Simulation summary

rock-salt manganese mononitride, Pb(Mn), substituted fraction x = 1/16 by SCAN+rVV10 (remark: not the ground state; doubtful) => total magnetic moment per cell 56.26 μB
Sc2C3N6 in C2/m, neutral Sc vacancy, 33-atom cell by r2SCAN+rVV10 => total magnetic moment per cell 3 μB, largest on-site spin moment 0.216 μB
Al₅NiRu₄ in #123, Fe(Ni), substituted fraction x = 1/4 by r²SCAN (remark: doubtful) => total magnetic moment per cell 2.488 μB
BaSrCu2S2F2 in P4mm, neutral Cu vacancy, 32-atom cell by PBEsol (remark: doubtful) => total magnetic moment per cell 0.200 μB, largest on-site spin moment 0.015 μB
Al₂GaP₃ in #186, V(P)× (next to 3 Al and 1 Ga), periodic cell with 36 atoms by r²SCAN => total magnetic moment per cell 1 μB, largest on-site spin moment 0.137 μB
ordered Sb₂S₀.₅Te₂.₅, As(Te) (site 3 of 3) in a sheet, substituted fraction x = 1/10 by GAM (remark: doubtful) => total magnetic moment per cell 0.997 μB
In5GaP6 in C222, neutral P vacancy (next to 1 Ga and 3 In), 24-atom cell by TPSS (remark: doubtful) => total magnetic moment per cell 0.333 μB, largest on-site spin moment 0.051 μB
AgF₂H in #166, V(Ag)×, periodic cell with 32 atoms by PBEsol => total magnetic moment per cell 0.999 μB, largest on-site spin moment 0.184 μB
ordered Cd₀.₅Zn₀.₅S₀.₈₇₅Se₀.₁₂₅ in #156, Cu(Zn) (site 3 of 4), substituted fraction x = 1/12 by HSE06 (remark: doubtful) => total magnetic moment per cell 0.000 μB, largest on-site spin moment 0.000 μB
Zn₂SiO₄ (zinc silicate) in #164, N(O) (4-fold site), 6.25% N substitution by r²SCAN => total magnetic moment per cell 1 μB, largest on-site spin moment 0.412 μB
Al₄B₃GaN₈ in #8, V(N)× (site 2 of 8), periodic cell with 32 atoms by PBEsol => total magnetic moment per cell 1 μB, largest on-site spin moment 0.110 μB
Cs₂F₆FeRb in #225, Co(Fe), substituted fraction x = 1/4 by PBEsol => total magnetic moment per cell 19 μB, largest on-site spin moment 4.040 μB